When Sr4Ga3Ge (space group Pmm2) is calculated with r2SCAN+rVV10, the theoretical band gap is 0.00 eV. We ran r2SCAN meta-GGA on AlSi₃₁O₆₄ (space group C2) and found that its energy of formation is -2.98 eV/atom. We ran DFT (PBEsol) on a dilute Fe solute in Ru3Si (space group P4/mmm) and found that its heat of solution of Fe is 0.28 eV, its heat of solution of Fe at saturation is 0.41 eV and its change of volume by one atom of Fe is -1.0 Å³. When TiMgLa₂O₆ (space group R3̄) is calculated with r2SCAN meta-GGA, the net moment is 0.00 μB/atom. When Ca2Rh3In (space group R-3m) is calculated with r2SCAN meta-GGA, the volume is 19.1 Å³/atom. When the (111) surface of MnSrNaH₆ (space group F4̄3m) is calculated with r2SCAN meta-GGA (remark: may be polar), the surface energy is 0.41 J/m2. We ran r2SCAN meta-GGA on Li3Fe2CrO6 (space group C2/m) and found that its largest atomic moment is 3.90 μB, its magnetisation is 0.00 T and its lead of parallel spins over the best other order is -60 meV per magnetic atom. We ran r2SCAN meta-GGA on the (110) surface of CsCl-type RuSi (space group Pm-3m) and found that its adsorption energy of F by r2SCAN is -0.737 eV. When MoMnN₂ (space group Pbcm) is calculated with r2SCAN meta-GGA, the bulk modulus is 252 GPa. In experiments on MgO (Fm-3m), the bulk modulus is 160 GPa (periclase, isothermal). We ran r2SCAN+rVV10 on MgO and found that its bulk modulus is 170 GPa. When Tm5Ni2Bi (space group I4/mcm) is calculated with r2SCAN meta-GGA, the energy of the cheapest swap of two unlike atoms is 1.18 eV. We ran r2SCAN meta-GGA on FeV (space group Fd3̄m) and found that its energy of formation is -0.07 eV/atom. We ran r2SCAN meta-GGA on Mg₄OF₆ (space group P4₂/nmc) and found that its volume is 10.3 Å³/atom. When the (110) surface of orthorhombic MgSiN2 (space group Pna21) is calculated with r2SCAN meta-GGA, the surface energy is 2.15 J/m2. When chromium substituting for copper in CuAg₂PO₄ (space group P1) is calculated with r2SCAN, against HSE06's band edges, the defect's donor level, below the conduction-band bottom is 0.29 eV, the defect's deepest level, from the nearer band edge is 0.68 eV, the peak of the defect's emission is 0.36 eV and the defect's classical barrier to capture is 0.06 eV. We ran r2SCAN meta-GGA on the (101) surface of YPdAl (space group Pnma) and found that its work function is 3.06 eV. When 1T-SnSe₂ is calculated with an optimally tuned hybrid (PBE-based, with a spin-orbit correction), the theoretical excess of the least direct gap over the band gap, by the optimally tuned hybrid is 0.60 eV. When Ta₃CoBi₁₂O₂₈ (space group P1) is calculated with r2SCAN meta-GGA, the density is 9.24 g/cm³, the energy above competing phases is 41 meV/atom and the cohesive energy is 4.78 eV/atom. We ran r2SCAN meta-GGA on Zn₂CaAs₂ (space group P3̄m1) and found that its energy of the cheapest swap of two unlike atoms is 2.69 eV. When AlNaTe₂ (space group I4/mcm) is calculated with HSE06 hybrid DFT, the energy of formation is -0.81 eV/atom. We ran r2SCAN meta-GGA on BaZnSe₂O₆ (space group P2₁/c) and found that its volume is 16.4 Å³/atom. We ran r2SCAN+U on Cu₇CaSr₈F₃₂ (space group Immm) and found that its energy of formation is -3.21 eV/atom. We ran r2SCAN+rVV10 on HgPb₂O₂I₂ (space group C2/m) and found that its volume is 25.7 Å³/atom. When TiCr₇O₁₂ (space group P1) is calculated with r2SCAN meta-GGA, the density is 5.14 g/cm³, the energy above competing phases is 17 meV/atom and the cohesive energy is 5.67 eV/atom. We ran r2SCAN+rVV10 on CdGaSbS (space group Pca21) and found that its net moment is 0.00 μB/atom. We ran r2SCAN meta-GGA on NiZr12Sn3O32 (space group I-42m) and found that its density is 6.26 g/cm³, its energy above competing phases is 84 meV/atom and its cohesive energy is 6.75 eV/atom. We ran r2SCAN+rVV10 on the (101̄) surface of AsN₉ (space group P2₁/c) and found that its surface energy is 0.19 J/m2. We ran r2SCAN+rVV10 on the (101̄1) surface of InTi₂C MAX phase and found that its surface energy is 2.28 J/m2. In the lab, TaNaO3 (Pnma) shows a density of 7.119 g/cm³ (perovskite type, X-ray cell volume). When orthorhombic perovskite TaNaO₃ (space group Pnma) is calculated with r2SCAN meta-GGA, the density is 7.15 g/cm³, the energy above competing phases is -56 meV/atom and the cohesive energy is 6.41 eV/atom. When Zn8Te7Se (space group P-42m) is calculated with HSE06 with spin-orbit coupling where it matters, at 300 K, the density-of-states mass of the holes in HSE06 is 0.67 mₑ. We ran r2SCAN meta-GGA on the (10-11) surface of ThIr2O6 (space group P-31m) and found that its surface energy is 1.26 J/m2. When TcCo5Ga2 (space group I4/mmm) is calculated with r2SCAN meta-GGA, the largest atomic moment is 2.06 μB, the magnetisation is 1.02 T, the size of the spin polarisation at Fermi level is 2 % and the lead of parallel spins over the best other order is 36 meV per magnetic atom.